First-principles data

Q: What does DFT-PBEsol give for Ru4GeSn (P-6m2)?
A: The ΔEf is 0.2 eV/atom.

Q: What does DFT-PBEsol give for Pb2HgSn2Te5 (P4mm) (at 2 GPa)?
A: The density of states within about 0.2 eV of the Fermi energy is 0.310 states/eV per atom.

Task: estimate the DFT-PBE result for Gd2GeSi (Amm2) (+1.6% biaxial strain in the (001) plane).
Answer: magnetization M 3.6 μB per atom

Task: estimate the AM05 result for RuPdGe (P4/nmm) ((001) plane strained biaxially by -1.5%).
Answer: density of states within about 0.2 eV of the Fermi energy 1.288 states/eV per atom and largest single-site spin moment (m_max) 0.001 μ_B

Task: estimate the PET-OMat-S (machine-learned potential) result for Ir₂Ni₂GeSi₃ (Pm).
Answer: bulk modulus B 173 GPa

Task: estimate the DFT-r2SCAN result for In4Ga3As7 (R3m) (R3m order with 43% unlike pairs) (remark: doubtful: it includes the strain energy of another functional's geometry).
Answer: energy per atom referenced to the R3m-ordered phase with 29% unlike pairs 0.917 meV/atom

Task: estimate the PET-MAD-S 1.6 (machine-learned potential) result for CdI2-type RhTe₂ ((0001) plane strained biaxially by +2.4%) (remark: without LO-TO splitting).
Answer: highest phonon wavenumber at q = 0 (without LO–TO splitting) 177 1/cm

Q: What does MACE-MPA-0 (machine-learned potential) give for YAl2 (Fd-3m) (at 0.5 GPa)?
A: The min. optical phonon freq. at Γ (imag. as negative) is 115.9 1/cm.

Q: What does PET-OMat-S (machine-learned potential) give for L21 MnNi₂Sn?
A: The G_VRH is 30.41 GPa, the Young's modulus (Voigt–Reuss–Hill average) is 85.12 GPa, the elastic constant C11 is 146.0 GPa, the elastic constant C12 is 138.8 GPa, the elastic constant C44 is 84.93 GPa and the VRH Poisson's ratio is 0.400.

Task: estimate the r2SCAN+rVV10 result for Sn2S2SeTe (P3m1) (on the lattice of Mo2S2SeTe) (remark: doubtful).
Answer: density of states within about 0.4 eV of the Fermi energy 0.386 states/eV per atom

Q: What does DFT (LDA) give for BaCaHfTiO6 (I-4) (-4.5% biaxial strain in the (001) plane) (remark: doubtful)?
A: The total energy per atom referenced to zero strain is 54.97 meV/atom.

Q: What does DFT-PBE give for B₂AlN₃ (I4̄m2)?
A: The G_VRH is 221.4 GPa, the Young's modulus (Voigt–Reuss–Hill average) is 529.9 GPa, the elastic constant C11 is 651.5 GPa, the elastic constant C12 is 39.11 GPa and the elastic constant C13 is 163.2 GPa.

Task: estimate the DFT (LDA) result for LiAuTaCl₆ (R3) (at a pressure of 1.5 GPa).
Answer: density of states within about 0.2 eV of the Fermi energy 0.614 states/eV per atom

Task: estimate the PBEsol+D3 result for In2GaSb3 (I-4m2) (remark: doubtful).
Answer: elastic constant C44 28.16 GPa, VRH Poisson's ratio 0.307, theoretical Vickers hardness (Hv, empirical model) 3.228 GPa, longitudinal wave speed cL in a polycrystal 3.682 km/s, aggregate shear-wave velocity VS 1.943 km/s and ΘD (elastic) 202.7 K

Task: estimate the GLLB-SC result for Mg₃S₂Se (P3̄m1) ((112̄0) plane strained biaxially by -1%).
Answer: calculated direct gap Eg,dir 5.232 eV

Q: What does DFT-PBEsol give for Cu₄In₃GaO₈ (P3̄m1) ((0001) plane strained biaxially by -0.75%)?
A: The mean atomic volume is 13 Å³/atom.

Task: estimate the PBEsol+SOC result for rock-salt ZrN (Fm-3m).
Answer: density of states within about 0.2 eV of the Fermi energy 0.329 states/eV per atom and Fermi velocity averaged over the Fermi surface 10.25 10⁵ m/s

Task: estimate the DFT-PBEsol result for FeCo₆Pt (P4/mmm) ((110) plane strained biaxially by +1.5%).
Answer: mean atomic volume 11 Å³/atom

Task: estimate the PET-OMat-S (machine-learned potential) result for TaVFe₂ (P4/mmm).
Answer: ΔEf -0.1 eV/atom

Q: What does DFT-PBE give for Ba₃SrO₂I₄ (Cm) (-1.2% uniaxial strain parallel to [010])?
A: The mean atomic volume is 37 Å³/atom.

Task: estimate the DFT-PBE result for FeSb (P6₃/mmc) (without spin polarization).
Answer: mean atomic volume 17 Å³/atom

Q: What does MACE-MPA-0 (machine-learned potential) give for Hf₃Ru₃BiAs₂ (P3)?
A: The ΔEf is -0.5 eV/atom.

Q: What does PBE+D3 give for AlB₃N₄ (Imm2) (remark: doubtful)?
A: The harmonic mean of the directional hole effective masses is 1.181 m0.

Q: What does Stillinger-Weber (force field) give for Cd₂Hg₆S₅Se₃ (P3m1)?
A: The min. optical phonon freq. at Γ (imag. as negative) is 20.65 1/cm.

Task: estimate the DFT-PBEsol result for CuTa (Pm-3m).
Answer: G_VRH 42.25 GPa, Young's modulus (Voigt–Reuss–Hill average) 118.7 GPa, elastic constant C11 229.6 GPa, elastic constant C12 194.4 GPa, elastic constant C44 74.92 GPa and VRH Poisson's ratio 0.404

Task: estimate the rSCAN result for TiSi (P63/mmc) (remark: doubtful).
Answer: density of states within about 0.2 eV of the Fermi energy 0.434 states/eV per atom

Task: estimate the PET-OMAD-S (machine-learned potential) result for YScGaN₃ (Cm) ((001) plane strained biaxially by -3%).
Answer: total energy per atom referenced to zero strain 25.81 meV/atom and direction-averaged in-plane stress σip (positive for tension) -12.10 GPa

Task: estimate the BLYP result for BaSrMoWO₈ (I4̄).
Answer: calculated bandgap 3.8 eV

Task: estimate the DFT-r2SCAN result for YLuSi₂O₇ (C2).
Answer: average of the 6 shortest interatomic distances from the Y site 2.276 Å

Task: estimate the PBE+U result for Ba₄Ni₂In₂O₉ (Fmmm).
Answer: ΔEf -2.2 eV/atom

Q: What does rev-vdW-DF2 give for Hg₂WO₄ (C2/c)?
A: The average electron effective mass is 0.55 m0.

Task: estimate the DFT-PBE result for HfVN2 (P4/mmm) (-2.4% uniaxial strain along [100]) (remark: not the ground state).
Answer: c-axis lattice parameter 4.399 Å, D_calc 10.24 g/cc, average distance from each atom to its closest neighbor 2.179 Å, shortest V–neighbor distance in the first coordination shell 2.179 Å, first-shell V bond distance (max.) 2.199 Å and mean lateral strain ε_lat 0.620 %